{"compound": "W₃MoSe₆Te₂", "system": "2D sheet, uniaxial ΔL/L0 = +2% along the in-plane direction orthogonal to a shortest lattice vector", "method": "PET-OMAD-S (machine-learned potential)", "total energy per atom referenced to zero strain [meV atom⁻¹]": 3.899, "uniaxial stress (tension positive) [N/m]": 2.004}